Computed values

Task: estimate the GGA-PBEsol result for a neutral Se self-interstitial (Se_i) in RaGa2SiSe6 (space group P1, no. 1) (pure-element reservoirs, 30-atom supercell).
Answer: formation enthalpy 1.62 eV

Q: What does DFT-LDA give for a 2D form of Ta2NiS4 (space group P-3m1, no. 164) (2-layer-thick film) (remark: doubtful)?
A: The work function φ is 5.82 eV.

Task: estimate the r2SCAN+rVV10 result for a neutral vacancy on the Si sublattice (V_Si) (site 8 of 9) in SnGe4Si9 (space group R3m, no. 160) (42 atoms per supercell).
Answer: density of states within about 0.4 eV of the Fermi energy 0.121 states/eV per atom

Q: What does DFT-LDA give for a neutral Sn antisite on the Au site (Sn_Au) (10-fold site) in Au2Cu2Sn (space group I4mm, no. 107) (pure-element reservoirs, 25-atom supercell) (remark: doubtful: it includes the strain energy of another functional's geometry)?
A: The formation enthalpy is 0.15 eV.

Task: estimate the GGA-PBEsol result for a (110)-oriented surface of beta-cobalt(II) pyroarsenate (14.9 Å thick film).
Answer: largest local magnetic moment (spin contribution) 2.553 μB

Task: estimate the r2SCAN meta-GGA result for a (11-20)-oriented surface of Cs2K2HgSb2 (space group R-3m, no. 166) (9.1 Å thick film).
Answer: calculated energy band gap 0.80 eV

Q: What does GGA-PBEsol give for Zr3MoAl2N2 (space group P3m1)?
A: The C33 is 274.7 GPa, the C44 is 123.0 GPa, the Poisson's ratio (Hill) is 0.233, the speed of sound (longitudinal, polycrystalline) is 6.950 km/s, the vt (polycrystal) is 4.099 km/s and the Debye temperature from elastic wave velocities is 545.4 K.

Task: estimate the GGA-PBEsol result for a (110) thin film of Pt2Ag3 (≈9-Å-thick layer, film plane {210} in the underlying cubic frame, outermost Ag exchanged for Au).
Answer: work function φ 5.12 eV

Q: What does r2SCAN meta-GGA give for a Sb atom occupying an In lattice site (Sb_In) (6-fold site) in In3Se4 (space group R-3m, no. 166) (1 in every 12 substituted) (remark: doubtful: it includes the strain energy of another functional's geometry)?
A: The ΔE_sub is 1.39 eV.

Q: What does GGA-PBEsol give for the (010) surface of Mg2ZnSi (space group Amm2) (9.7 Å film) (remark: doubtful)?
A: The density of states within about 0.2 eV of the Fermi energy is 0.314 states/eV per atom.

Task: estimate the HSE06 hybrid DFT result for Sc5Si3 (space group I4/mcm, no. 140).
Answer: density of states within about 0.4 eV of the Fermi energy 0.657 states/eV per atom

Q: What does r2SCAN meta-GGA give for Ti5Pt5Ge3Si2 (space group Cm, no. 8)?
A: The cell length a is 7.242 angstrom, the b is 4.181 angstrom and the unit-cell parameter c is 17.26 angstrom.

Task: estimate the r2SCAN meta-GGA result for a Ni atom occupying a Li lattice site (Ni_Li) (site 2 of 2) in Cs2Li3GaO4 (space group Ibam, no. 72) (1 in every 12 substituted).
Answer: M_tot per cell 1 μB and largest local magnetic moment (spin contribution) 0.940 μB

Q: What does r2SCAN+rVV10 give for the (100) surface of SrCuNiF6 (space group C2) (10.8 Å film)?
A: The net spin moment is 0.33 μB per atom.

Q: What does r2SCAN meta-GGA give for Ga substituting for Au in Ni3AuO (space group Pm-3m) (1 in 7)?
A: The ΔE_sub is -0.91 eV.

Task: estimate the HSE12s result for the (010) surface of CdHg4SSe4 (space group Imm2) (8.6 Å film) (remark: doubtful: it includes the strain energy of another functional's geometry).
Answer: specific surface energy 0.20 J m⁻²

Q: What does optB88-vdW give for the (110) surface of YScIrZn (space group F-43m) (9.5 Å film)?
A: The work function φ is 2.86 eV.

Task: estimate the DFT-LDA result for Ga2Al2Te3Se3 (space group P1, no. 1) (remark: doubtful: it includes the strain energy of another functional's geometry).
Answer: E_f -0.47 eV/atom

Q: What does v2-sregTM give for a sheet of FePd2O6 (space group P-31m) (3 layers)?
A: The largest local magnetic moment (spin contribution) is 1.772 μB.

Task: estimate the Hartree-Fock result for a neutral Rb vacancy in Rb2KOCl (space group Cmcm) (30-atom cell).
Answer: M_tot per cell 1 μB

Task: estimate the HSE06 hybrid DFT result for the (11-20) surface of HfN (space group P63/mmc) (7.9 Å film) (remark: doubtful: it includes the strain energy of another functional's geometry).
Answer: specific surface energy 2.64 J m⁻²

Q: What does PBEsol+D3(BJ) give for the (100) surface of B2NP (space group P-4m2) (13.0 Å film) (remark: doubtful: it includes the strain energy of another functional's geometry)?
A: The specific surface energy is 1.83 J m⁻².

Task: estimate the DFT-LDA result for a (001) thin film of NiBiSe (thickness ≈ 9 Å).
Answer: density of states within about 0.2 eV of the Fermi energy 0.513 states/eV per atom

Q: What does PET-OMat-S (machine-learned potential) give for chalcopyrite AgAlSe2 (space group I-42d)?
A: The arithmetic mean of the Voigt and Reuss shear moduli is 16.20 GPa, the aggregate Young's modulus Y (VRH) is 44.05 GPa, the C11 is 68.96 GPa, the C12 is 44.92 GPa, the C13 is 46.06 GPa and the C33 is 60.65 GPa.

Task: estimate the HSE12s result for a (001) thin film of CoNi2Al2 (roughly 7 angstroms thick, using the ordered phase's crystallographic axes, outermost nickel atoms replaced by silver).
Answer: density of states within about 0.2 eV of the Fermi energy 0.265 states/eV per atom, spin polarization around the Fermi energy -10.86 % and largest local magnetic moment (spin contribution) 1.618 μB

Task: estimate the PBEsol+DMFT result for Fe13Ge3 (space group Pm-3m, no. 221).
Answer: largest long-lived d-shell local moment in the paramagnetic state 2.422 μB and largest instantaneous d-shell moment m_inst 2.651 μB

Q: What does GGA-PBEsol give for a (001)-oriented surface of CaFeGe2O6 (space group C2/c, no. 15) (10.4 Å thick film)?
A: The specific surface energy is 0.82 J m⁻².

Q: What does PET-OMat-S (machine-learned potential) give for CrIr4Rh2Pd (space group P-4m2, no. 115)?
A: The volume is 14.1 A^3/atom.

Task: estimate the HISS result for a (110)-oriented surface of LaInOSe2 (space group Aem2, no. 39) (10.6 Å thick film).
Answer: valence band maximum below the vacuum level 6.37 eV

Task: estimate the r2SCAN meta-GGA result for a Sb atom occupying a Zr lattice site (Sb_Zr) in lanthanum zirconium oxide pyrochlore (1 in every 8 substituted).
Answer: M_tot per cell 1 μB and largest local magnetic moment (spin contribution) 0.207 μB

Task: estimate the HSE03 result for a 2D form of Zr2S3Se (space group C2/m, no. 12) (2-layer-thick film).
Answer: calculated minimum direct band gap 1.397 eV

Task: estimate the r2SCAN meta-GGA result for ScNbFeSi2 (space group C2/m, no. 12).
Answer: E_f -0.60 eV/atom